DFT results

GGA-PBE run on rutile NiF₂, ε_biax = -1.6% in the (001) plane finished: calculated smallest direct gap = 1.433 eV [experiment: unstrained NiF2 (P42/mnm): band gap = 9.0 eV]
r²SCAN run on barium titanium oxide (BaTiO₃) [Amm2, #38] (remark: doubtful) finished: calculated smallest direct gap = 2.935 eV [experiment: BaTiO3 (tetragonal, P4mm): smallest direct gap = 3.13 eV (single crystal, 298 K, from k^2 extrapolation, optical absorption edge)]